First-principles data

Within r²SCAN+rVV10, Sb-121 Mossbauer data on Au5Sb4 (#87) is found to have an isomer shift against InSb (Sb) of -1.05 mm/s, a quadrupole coupling (Sb) of 6.69 mm/s, a field gradient Vzz (Sb) of -15.2 ×10²¹ V/m² and a field gradient's asymmetry (Sb) of 0.41.